{"compound": "C₂H₆/ε-TaN(10-11) (N-terminated surface)", "method": "optB88-vdW//rev-vdW-DF2", "remark": "the same calculation in rev-vdW-DF2 missed its lab check", "adsorption energy (negative if bound) [eV]": -0.62, "formation energy (against CH4(g) and H2(g)) [eV]": 0.09}